formula	symmetry	theory	remark	result
B₅Fe₉Mn₂V₆	Cm, #8	PBE	-	cell parameter a 10.75 angstrom; b-axis length 7.514 angstrom; c lattice constant 6.501 angstrom; interaxial angle β in the conventional cell 120.3 degrees
Ba8As4OH2	I4/mmm	PBEsol	doubtful	cell parameter a 5.011 angstrom